Q: What does r²SCAN give for CuPt-ordered InGaSb2?
A: The formation energy per atom is -0.21 eV per atom.

Q: What does PET-OMAD-S (machine-learned potential) give for HfZr2N3 [Immm]?
A: The formation energy per atom is -1.97 eV per atom.

Q: What does PBE give for GeSi2N4 [Fd-3m] (remark: doubtful: it includes the strain energy of another functional's geometry)?
A: The formation energy per atom is -0.65 eV per atom.

Q: What does PET-OMat-S (machine-learned potential) give for SrCaZn4P4 [C2/m]?
A: The formation energy per atom is -0.70 eV per atom.

Measurements on SnSe (Pnma) find a formation enthalpy of -88.7 kJ/mol.
Task: estimate the PBEsol result for rock-salt SnSe [Fm-3m] (remark: doubtful: it includes the strain energy of another functional's geometry).
Answer: formation energy per atom -0.45 eV per atom

Q: What does r²SCAN give for ScTaO4 [I-4m2]?
A: The formation energy per atom is -3.48 eV per atom.

Q: What does PBE give for Ga4CO4 [Cmc21] (remark: doubtful: it includes the strain energy of another functional's geometry)?
A: The formation energy per atom is -1.31 eV per atom.

Task: estimate the vdW-DF-cx result for TlAlBr4 [C2/m] (remark: doubtful: it includes the strain energy of another functional's geometry).
Answer: formation energy per atom -1.26 eV per atom

Task: estimate the PBE result for MgH2WO5 [P-1].
Answer: formation energy per atom -1.97 eV per atom

Task: estimate the PET-OMAD-S (machine-learned potential) result for HfZrSi2 [Pmn21].
Answer: formation energy per atom -0.97 eV per atom

In experiments on GeTe (R3m), the formation enthalpy is -33.5 kJ/mol.
Task: estimate the PBE result for cubic GeTe (remark: doubtful: it includes the strain energy of another functional's geometry).
Answer: formation energy per atom -0.07 eV per atom

Task: estimate the SevenNet-0 (machine-learned potential) result for Sn2SiGeO8 [P1].
Answer: formation energy per atom -1.78 eV per atom

Task: estimate the r²SCAN result for Sn2GeN4 [P21/m].
Answer: formation energy per atom 0.12 eV per atom

Q: What does PET-OMat-S (machine-learned potential) give for Hf2TiC3 [Cmmm]?
A: The formation energy per atom is -0.91 eV per atom.

Task: estimate the PET-OMAD-S (machine-learned potential) result for ScTaC2 [R-3m].
Answer: formation energy per atom -0.76 eV per atom

Task: estimate the SevenNet-l3i5 (machine-learned potential) result for Ba4ZrTiSn2O12 [I4/mmm].
Answer: formation energy per atom -2.68 eV per atom

Task: estimate the r²SCAN+rVV10 result for Be10ZnCdO12 [P1] (remark: doubtful: it includes the strain energy of another functional's geometry).
Answer: formation energy per atom -2.66 eV per atom

Q: What does AM05 give for Os4GeSn3 [R3]?
A: The formation energy per atom is 0.33 eV per atom.

Q: What does PET-OMAD-S (machine-learned potential) give for YSc4N5 [I4/mmm]?
A: The formation energy per atom is -2.01 eV per atom.

As measured, MgS (Fm-3m) has a formation enthalpy of -1.793 eV/atom (298.15 K).
Task: estimate the PBEsol+D3(BJ) result for niningerite (MgS) (remark: doubtful: it includes the strain energy of another functional's geometry).
Answer: formation energy per atom -1.64 eV per atom

Q: What does PBE give for Sc2Ta2AlGa3Si4 [C2]?
A: The formation energy per atom is -0.27 eV per atom.

Task: estimate the LAK result for W2MoSi6 [C222] (remark: doubtful: it includes the strain energy of another functional's geometry).
Answer: formation energy per atom -0.19 eV per atom

Q: What does rev-vdW-DF2 give for a sheet of Sn2PtS2Se4 [Cm] (1 layer) (remark: doubtful: it includes the strain energy of another functional's geometry)?
A: The formation energy per atom is -0.29 eV per atom.

Task: estimate the r²SCAN result for LaYAl6 [P-6m2].
Answer: formation energy per atom -0.47 eV per atom

Task: estimate the PBE result for Na4AgCl5 [Immm].
Answer: formation energy per atom -1.57 eV per atom

Task: estimate the PBEsol result for Sn6Ge3PbSi2 [C2] (remark: doubtful: it includes the strain energy of another functional's geometry).
Answer: formation energy per atom 0.12 eV per atom

Q: What does PET-MAD-S 1.6+D3(BJ) (machine-learned potential) give for a sheet of Bi2Sb4Se6Te3 [C2/m] (1 layer)?
A: The formation energy per atom is -0.20 eV per atom.

Task: estimate the rVV10 result for HfZrSe2Te2 [C2/m] (remark: doubtful: it includes the strain energy of another functional's geometry).
Answer: formation energy per atom -1.01 eV per atom

Q: What does optB88-vdW give for a sheet of TiSnS4 [C2/m] (1 layer)?
A: The formation energy per atom is -0.91 eV per atom.

Q: What does PBEsol give for Pt6Ta2Si [P-6]?
A: The formation energy per atom is -0.53 eV per atom.

Q: What does PBEsol give for TaNbW2Te8 [Pm]?
A: The formation energy per atom is -0.27 eV per atom.

Q: What does PET-OMat-S (machine-learned potential) give for Ga6Al2In4As3Sb9 [Cm]?
A: The formation energy per atom is -0.16 eV per atom.